Computed values

Formula & Case & Theory & Remark & Result \\
\hline
H interstitial near the SiO$_{2}$–Si(111) interface & amorphous SiO$_{2}$ layer, 3.4 Å away from interface 1, bonded to 1 oxygen when the charge is +1 and to 1 silicon when it is -1 & DFT-r2SCAN & one site in one model; one charge is only metastable; its rebonding leaves an atom further out short of a bond; the H stays a proton, with its electrons on the stack's own atoms; the same calculation in HSE06 missed its lab check & ε(+1/0) − E$_{VBM}$, Si 1.33 eV \\
complex of hydrogen with silicon-site phosphorus close to where Si$_{2}$N$_{2}$O meets (001)-oriented Si & 3.5 Å on the silicon side of interface no. 1 & TASK & one site in one model; an unsure charge correction; the same calculation in HSE06 missed its lab check & ε(+2/+1) − E$_{VBM}$, Si 0.52 eV \\
Si vacancy defect near the (001) Si/Al$_{2}$O$_{3}$ interface & in Si, 8.6 Å from interface 1 (upper Si(001) face in contact with Al$_{2}$O$_{3}$), site coordinated by 4 Si & DFT-r2SCAN & one site in one model; a nearby site is lower; a lower state of another sort isn't counted; the same calculation in HSE06 missed its lab check & ε(+1/0) − E$_{VBM}$, Si 0.07 eV \\
interstitial H near the interfaces of the HfO$_{2}$/SiO$_{2}$/Si(110) structure & 3.4 Å deep in the Si from interface 1, upper Si(110) surface facing SiO$_{2}$, bonds to 2 Si at charge +1 vs. 1 Si at charge -1 & HISS & one site in one model; a metastable level in HSE06; its depth differs with its charge; the same calculation in HSE06 missed its lab check & ε(0/-1) − E$_{VBM}$, Si 1.18 eV \\
O vacancy near the interfaces of Al$_{2}$O$_{3}$ over SiO$_{2}$ on Si(001) & 2.2 Å deep in a-SiO$_{2}$ beyond interface no. 3 (second interface of SiO$_{2}$ with Al$_{2}$O$_{3}$), 1 Al and 1 Si around the site & DFT-r2SCAN & one site in one model; one charge is only metastable; the same calculation in HSE06 missed its lab check & ε(+1/0) − E$_{VBM}$, Si -1.48 eV \\
Si vacancy defect near the (111) Si/Si$_{3}$N$_{4}$ interface & 1.7 Å into Si from interface 1, 4-fold Si-coordinated site & DFT-r2SCAN & one site in one model; one charge is only metastable; the same calculation in HSE06 missed its lab check & ε(-1/-2) − E$_{VBM}$, Si 0.94 eV \\
V_O–N complex near the Si(001)/Si$_{4}$O$_{5}$N$_{2}$ interface & a-Si$_{4}$O$_{5}$N$_{2}$ side of interface 1, d = 0.3 Å & DFT-r2SCAN & one site in one model; one charge is only metastable; the same calculation in HSE06 missed its lab check & ε(+1/0) − E$_{VBM}$, Si -0.32 eV \\
O vacancy near the interfaces of Hf$_{0.5}$Zr$_{0.5}$O$_{2}$ over SiO$_{2}$ on Si(001) & 3.6 Å into the amorphous Hf0.5Zr0.5O2 from interface 2, the first interface of SiO2 with Hf0.5Zr0.5O2, at a site bonded to 1 Hf + 3 Zr & HISS & one site in one model; the defect moves or rebonds away from this site; not converged with the cell's size; a lower structure may be missing; the same calculation in HSE06 missed its lab check & ε(+2/0) − E$_{VBM}$, Si 1.32 eV \\